r2SCAN meta-GGA predicts that an O atom (bonded to 3 In and 1 Zn at 2.08 to 2.20 Å) in non-crystalline In-Zn oxide of metal composition In:Zn = 5:1 (defect-free, melt-quenched sample 2) (remark: such values missed their lab check; a learned potential made the glass) has a C_Q (e²qQ/h) of ¹⁷O of 5.14 MHz and an EFG tensor asymmetry of 0.44. LAK on r2SCAN geometries gives an O atom (bonded to 2 In and 1 Zn at 1.85 to 2.08 Å) in amorphous InGaZnO₄ (a-InGaZnO₄) (defect-free, melt-quenched sample 4) (remark: such values missed their lab check; a learned potential made the glass) a C_Q (e²qQ/h) of ¹⁷O of 4.02 MHz. r2SCAN meta-GGA gives an O atom (bonded to 2 In, 1 Ga and 1 Zn at 1.88 to 2.26 Å) in amorphous oxide with a metal composition of In:Ga:Zn = 2:2:1 (defect-free, melt-quenched sample 2) (remark: such values missed their lab check; a learned potential made the glass) a C_Q (e²qQ/h) of ¹⁷O of -2.21 MHz and an EFG tensor asymmetry of 0.35. HSE06 on r2SCAN geometries gives an O atom (bonded to 4 In at 2.10 to 2.38 Å) in amorphous In2O3 (defect-free, quenched sample 3) (remark: such values missed their lab check; a learned potential made the glass; the sign means little, as η is near 1) a C_Q (e²qQ/h) of ¹⁷O of -2.37 MHz. LAK on r2SCAN geometries gives an O atom (bonded to 3 In and 1 Ga; 2.51 Å from the defect) at interstitial H (charge -1; as H on metal; nearest metals In at 1.8 Å, In at 2.1 Å, Zn at 2.2 Å, Zn at 2.8 Å and Ga at 3.0 Å) in amorphous oxide with a metal composition of In:Ga:Zn = 4:1:1 (remark: such values missed their lab check; a learned potential made the glass; the structure isn't a minimum in HSE06; usually not the lowest form at this charge) a C_Q (e²qQ/h) of ¹⁷O of 2.39 MHz. r2SCAN with semicore states gives an O atom (bonded to 1 In and 3 Zn at 1.94 to 2.12 Å) (the 2nd highest in coupling of 3 such) in amorphous In-Zn oxide (In:Zn = 1:2) (defect-free, quenched sample 1) (remark: such values missed their lab check; a learned potential made the glass; the sign means little, as η is near 1) a C_Q (e²qQ/h) of ¹⁷O of -1.65 MHz. r2SCAN meta-GGA gives an O atom (bonded to 1 In and 2 Ga; 3.13 Å from the defect) at interstitial H (charge -1; as a hydroxyl; nearest metals Ga at 2.6 Å, In at 2.6 Å, In at 2.6 Å, In at 2.7 Å and In at 3.2 Å) in non-crystalline In-Ga oxide of metal composition In:Ga = 1:1 (remark: such values missed their lab check; a learned potential made the glass; it may ionize in a larger cell; metals trap two of the electrons, and in HSE06 such forms are almost never as stable as charge +1; the sign means little, as η is near 1) a C_Q (e²qQ/h) of ¹⁷O of 4.03 MHz and an EFG tensor asymmetry of 0.90. r2SCAN meta-GGA gives an O atom (bonded to 1 In, 2 Ga and 1 Zn; 3.14 Å from the defect) at an O vacancy (charge +2; the missing O was bonded to 2 In and 1 Ga; nearest metals Ga at 2.4 Å, In at 2.6 Å, Ga at 3.2 Å, In at 3.3 Å and Zn at 3.4 Å) in amorphous oxide with a metal composition of In:Ga:Zn = 3:1:2 (remark: such values missed their lab check; a learned potential made the glass) a C_Q (e²qQ/h) of ¹⁷O of -2.48 MHz and an EFG tensor asymmetry of 0.61.